Computed values

A (20-1) slab of Sn4Sb (C2/m) was studied in r2SCAN (remark: perhaps lowered by a distortion), where its specific surface energy equals 0.43 J m⁻².